Computed values

Task: estimate the r²SCAN+rVV10 result for monoclinic ordered GeSe0.5Te0.5 (space group P2_1/m).
Answer: lattice constant a 4.359 Å, lattice constant b 4.035 Å, lattice constant c 11.85 Å, density 5.686 g/cm³, mean distance to the nearest neighbour 2.625 Å and β of the conventional cell 99.65 °

Task: estimate the DFT (r2SCAN) result for tetragonal NdScAs (space group I4/mmm) (remark: doubtful: the cell isn't fully relaxed).
Answer: volume 24 Å³ per atom

Q: What does DFT (PBEsol) give for tetragonal CsKSe (space group P4/nmm)?
A: The calculated band gap is 2.0 eV.

Task: estimate the MS0 result for rhombohedral CdRhCl6 (space group R-3) (remark: doubtful: it includes the strain energy of another functional's geometry).
Answer: energy of formation -0.7 eV per atom

Task: estimate the hybrid DFT (HSE06) result for orthorhombic UCo2Ni2In (space group C222_1) (remark: doubtful: it includes the strain energy of another functional's geometry).
Answer: energy of formation 0.1 eV per atom

Q: What does rVV10 give for monoclinic C6Cl2N2S4 (space group P2_1/c) (under 6 GPa) (remark: doubtful)?
A: The hole mass (harmonic mean over directions) is 1.010 m_e.

Task: estimate the vdW-DF result for GeH3Cl (space group Cmc21).
Answer: calculated band gap 4.5 eV

Task: estimate the DFT (r2SCAN) result for orthorhombic CsTlTcFCl5 (space group Imm2).
Answer: volume 27 Å³ per atom

Q: What does DFT (PBEsol) give for tetragonal ordered CdS0.25Se0.5Te0.25 (space group P-4m2) (uniaxial ε_[001] = +1%, ε⊥ = 0)?
A: The hole mass (harmonic mean over directions) is 0.135 m_e, the energy relative to the unstrained cell is 0.326 meV/atom and the uniaxial stress, positive in tension is 0.606 GPa.

Q: What does r²SCAN+D3(BJ) give for BiSbSe2Te (space group P3m1) (on the lattice of InSbSe2Te)?
A: The shear modulus (Hill average) is 22.83 GPa, the Young's modulus (Hill average) is 60.20 GPa, the elastic constant C11 is 93.07 GPa, the elastic constant C12 is 40.25 GPa and the elastic constant C13 is 38.29 GPa.

Task: estimate the DFT (r2SCAN) result for triclinic BaIn (space group P-1).
Answer: energy of formation -0.6 eV per atom

Q: What does DFT (PBEsol) give for monoclinic Ba2PbWO6 (space group C2/m)?
A: The energy of formation is -2.4 eV per atom.